{"compound": "Si3N4 on Si(001)", "system": "Si vacancy (charge -1; spin moment 1 μB; 3.8 Å into the Si from the interface; nearest its centre are Si at 2.1 Å, Si at 2.2 Å and Si at 2.3 Å) in a stack", "method": "PBEsol on HSE06 geometries", "remark": "atoms' shifts narrowly missed their lab check; one small model of the interface; atoms move off their sites", "change in initial-state Si 2p binding energy caused by the defect at one atom 2.1 Å from its centre [eV]": -0.49, "change in initial-state Si 2p binding energy caused by the defect at one atom 2.2 Å from its centre [eV]": -0.38, "change in initial-state Si 2p binding energy caused by the defect at one atom 2.3 Å from its centre [eV]": -0.04, "change in initial-state Si 2p binding energy caused by the defect at one atom 2.6 Å from its centre [eV]": 0.48, "change in initial-state Si 2p binding energy caused by the defect at one atom 3.4 Å from its centre [eV]": -0.01, "initial-state ΔBE(Si 2p) due to the defect (single atom, lower ΔBE of 2 site types 3.6 Å from defect center) [eV]": -0.52}
{"compound": "Al2O3 on Si(001)", "system": "Si dangling bond (backed by two Si and one O) with added F (charge 0; 0.2 Å into the Si from the interface; nearest its centre are F at 0.8 Å, Si at 0.8 Å and O at 2.0 Å) in a stack", "method": "PBEsol on HSE06 geometries", "remark": "atoms' shifts narrowly missed their lab check; one small model of the interface", "change in initial-state Si 2p binding energy caused by the defect at one atom 0.8 Å from its centre [eV]": 0.77, "change in initial-state O 1s binding energy caused by the defect at one atom 2.0 Å from its centre [eV]": 0.19, "change in initial-state Si 2p binding energy caused by the defect at one atom 2.6 Å from its centre [eV]": -0.03, "change in initial-state Si 2p binding energy caused by the defect at one atom 2.7 Å from its centre [eV]": 0.03, "change in initial-state O 1s binding energy caused by the defect at one atom 3.0 Å from its centre [eV]": 0.04, "change in initial-state O 1s binding energy caused by the defect at one atom 3.2 Å from its centre [eV]": 0.02}
{"compound": "monoclinic-phase (001) HfO2 on top of a-SiO2", "system": "O vacancy (charge +2; 4.6 Å into the amorphous SiO2 from the interface; nearest its centre are Si at 1.7 Å, O at 1.9 Å and O at 2.1 Å) in a stack", "method": "PBEsol on HSE06 geometries", "remark": "atoms' shifts narrowly missed their lab check; one small model of the interface", "change in initial-state Si 2p binding energy caused by the defect at one atom 1.7 Å from its centre [eV]": 2.25, "change in initial-state O 1s binding energy caused by the defect at one atom 1.9 Å from its centre [eV]": 1.65, "change in initial-state O 1s binding energy caused by the defect at one atom 2.1 Å from its centre [eV]": 1.97, "change in initial-state O 1s binding energy caused by the defect at one atom 2.2 Å from its centre [eV]": 3.36, "change in initial-state O 1s binding energy caused by the defect at one atom 2.4 Å from its centre [eV]": 3.00, "change in initial-state O 1s binding energy caused by the defect at one atom 2.5 Å from its centre [eV]": 1.63}
{"compound": "SiO2/Si0.5Ge0.5(001) stack with the Si0.5Ge0.5 coherently strained to silicon", "system": "interstitial H (charge -1; 3.3 Å into the Si0.5Ge0.5 from the interface; nearest its centre are H at 0.0 Å, Si at 1.7 Å and Si at 2.3 Å) in a stack", "method": "PBEsol on HSE06 geometries", "remark": "atoms' shifts narrowly missed their lab check; one small model of the interface; the alloy is an ordered stand-in", "change in initial-state Si 2p binding energy caused by the defect at one atom 2.7 Å from its centre [eV]": -0.53, "change in initial-state Ge 2p binding energy caused by the defect at one atom 2.8 Å from its centre [eV]": -0.31, "change in initial-state Si 2p binding energy caused by the defect at one atom 2.8 Å from its centre [eV]": -0.29, "change in initial-state Si 2p binding energy caused by the defect at one atom 3.1 Å from its centre [eV]": -0.25, "change in initial-state O 1s binding energy caused by the defect at one atom 3.4 Å from its centre [eV]": -0.85, "change in initial-state O 1s binding energy caused by the defect at one atom 3.6 Å from its centre [eV]": -0.42}
{"compound": "HfO2/SiO2 on Si0.75Ge0.25(001) strained to Si", "system": "N on Si's site with added H (charge 0; 3.2 Å into the Si0.75Ge0.25 from the Si0.75Ge0.25/SiO2 interface at the channel's upper face; nearest its centre are H at 1.0 Å, N at 1.0 Å and Si at 2.1 Å) in a stack", "method": "PBEsol on HSE06 geometries", "remark": "atoms' shifts narrowly missed their lab check; one small model of the interface; the alloy is an ordered stand-in", "initial-state Si 2p core-electron binding energy shift (ΔCEBE) induced by the defect on one atom lying 3.8 Å from its centre, the higher in value of 2 classes at that radius [eV]": 0.19, "average initial-state Si 2p BE shift due to the defect for 2 atoms 3.9 Å from its center [eV]": -0.18, "change in initial-state Si 2p binding energy caused by the defect at one atom 4.1 Å from its centre [eV]": -0.04, "change in initial-state Si 2p binding energy caused by the defect at one atom 4.2 Å from its centre [eV]": -0.10, "initial-state ΔBE(Si 2p) due to the defect (single atom, lower ΔBE of 2 site types 4.4 Å from defect center) [eV]": -0.06, "initial-state Si 2p core-electron binding energy shift (ΔCEBE) induced by the defect on one atom lying 4.4 Å from its centre, the higher in value of 2 classes at that radius [eV]": 0.02}
{"compound": "SiO2/Si0.75Ge0.25(001) stack with the Si0.75Ge0.25 coherently strained to silicon", "system": "interstitial H (charge 0; spin moment 1 μB; 0.9 Å into the amorphous SiO2 from the interface; nearest its centre are H at 0.0 Å, Si at 1.5 Å and O at 2.4 Å) in a stack", "method": "PBEsol on HSE06 geometries", "remark": "atoms' shifts narrowly missed their lab check; one small model of the interface; the alloy is an ordered stand-in", "change in initial-state Si 2p binding energy caused by the defect at one atom 3.7 Å from its centre [eV]": -0.03}
{"compound": "SiO2/4H-SiC structure (polar faces) after nitridation", "system": "Al on Si's site with added H (charge 0; 1.5 Å into the 4H-SiC from the interface at the Si face (0001) of 4H-SiC; nearest its centre are C at 0.9 Å, H at 2.0 Å and Al at 2.0 Å) in a stack", "method": "PBEsol on HSE06 geometries", "remark": "atoms' shifts narrowly missed their lab check; one small model of the interface", "change in initial-state Si 2p binding energy caused by the defect at one atom 4.7 Å from its centre [eV]": -0.07, "change in initial-state C 1s binding energy caused by the defect at one atom 4.9 Å from its centre [eV]": 0.13}
{"compound": "film of Hf0.5Zr0.5O2 on SiO2-covered Si(001)", "system": "O vacancy (charge 0; 1.7 Å into the amorphous SiO2 from the SiO2/Hf0.5Zr0.5O2 interface nearest the channel's lower face; nearest its centre are Si at 1.4 Å, Si at 1.5 Å and O at 2.4 Å) in a stack", "method": "PBEsol on HSE06 geometries", "remark": "atoms' shifts narrowly missed their lab check; one small model of the interface", "change in initial-state Si 2p binding energy caused by the defect at one atom 3.6 Å from its centre [eV]": -0.01, "change in initial-state O 1s binding energy caused by the defect at one atom 3.6 Å from its centre [eV]": 0.00, "change in initial-state Zr 3d binding energy caused by the defect at one atom 3.7 Å from its centre [eV]": -0.04}
{"compound": "SiO2 on the polar faces of GaN", "system": "O vacancy (charge 0; 2.7 Å into the amorphous SiO2 from the interface at the N face (000-1) of GaN; nearest its centre are Si at 0.9 Å, Si at 1.7 Å and O at 1.8 Å) in a stack", "method": "PBEsol on HSE06 geometries", "remark": "atoms' shifts narrowly missed their lab check; one small model of the interface", "change in initial-state Si 2p binding energy caused by the defect at one atom 0.9 Å from its centre [eV]": 0.31, "change in initial-state Si 2p binding energy caused by the defect at one atom 1.7 Å from its centre [eV]": -0.04, "change in initial-state O 1s binding energy caused by the defect at one atom 1.8 Å from its centre [eV]": 0.33, "change in initial-state O 1s binding energy caused by the defect at one atom 2.3 Å from its centre [eV]": 1.60, "initial-state ΔBE(O 1s) due to the defect (single atom, lower ΔBE of 2 site types 2.4 Å from defect center) [eV]": 0.25, "initial-state O 1s core-electron binding energy shift (ΔCEBE) induced by the defect on one atom lying 2.4 Å from its centre, the higher in value of 2 classes at that radius [eV]": 0.59}
{"compound": "Si4O5N2 on Si(001)", "system": "O vacancy (charge 0; 4.2 Å into the amorphous Si4O5N2 from the interface; nearest its centre are Si at 1.3 Å, Si at 1.4 Å and O at 2.3 Å) in a stack", "method": "PBEsol on HSE06 geometries", "remark": "atoms' shifts narrowly missed their lab check; one small model of the interface", "change in initial-state Si 2p binding energy caused by the defect at one atom 1.3 Å from its centre [eV]": 0.02, "change in initial-state Si 2p binding energy caused by the defect at one atom 1.4 Å from its centre [eV]": 0.07, "change in initial-state O 1s binding energy caused by the defect at one atom 2.3 Å from its centre [eV]": 0.07, "change in initial-state O 1s binding energy caused by the defect at one atom 2.4 Å from its centre [eV]": 0.12, "change in initial-state O 1s binding energy caused by the defect at one atom 2.5 Å from its centre [eV]": 0.02, "change in initial-state O 1s binding energy caused by the defect at one atom 2.6 Å from its centre [eV]": 0.02}
{"compound": "SiO2 film on Si3N4", "system": "Si dangling bond (backed by three N) with B in place of the Si (charge -2; 6.6 Å into the amorphous Si3N4 from the interface; nearest its centre are B at 0.0 Å, N at 1.5 Å and N at 1.5 Å) in a stack", "method": "PBEsol on HSE06 geometries", "remark": "atoms' shifts narrowly missed their lab check; one small model of the interface; its carriers may lie in a trap of the stack's own", "initial-state Si 2p core-level shift (CLS) in binding energy due to the defect for a single atom at 2.8 Å from its centre (3rd highest in value of 4 inequivalent sites there) [eV]": -1.16, "defect-induced initial-state Si 2p binding-energy shift for one atom 2.8 Å from the defect center (2nd highest value among 4 site types at that distance) [eV]": -0.72, "initial-state Si 2p BE shift due to the defect for the atom with the highest of 4 distinct values 2.8 Å from its center [eV]": -0.64, "change in initial-state Si 2p binding energy caused by the defect at one atom 2.9 Å from its centre [eV]": -1.90, "change in initial-state N 1s binding energy caused by the defect at one atom 3.1 Å from its centre [eV]": -0.86, "change in initial-state N 1s binding energy caused by the defect at one atom 3.2 Å from its centre [eV]": -1.17}
{"compound": "HfO2/Si(001) stack", "system": "O vacancy with added F (charge +1; 0.5 Å into the amorphous HfO2 from the interface; nearest its centre are F at 0.0 Å, Si at 1.7 Å and O at 2.5 Å) in a stack", "method": "PBEsol on HSE06 geometries", "remark": "atoms' shifts narrowly missed their lab check; one small model of the interface", "change in initial-state Si 2p binding energy caused by the defect at one atom 3.3 Å from its centre [eV]": 0.09, "change in initial-state O 1s binding energy caused by the defect at one atom 3.3 Å from its centre [eV]": 0.20, "change in initial-state Si 2p binding energy caused by the defect at one atom 3.4 Å from its centre [eV]": 0.12, "change in initial-state O 1s binding energy caused by the defect at one atom 3.4 Å from its centre [eV]": 0.20, "change in initial-state Si 2p binding energy caused by the defect at one atom 3.6 Å from its centre [eV]": 0.39, "change in initial-state Si 2p binding energy caused by the defect at one atom 3.8 Å from its centre [eV]": 0.21}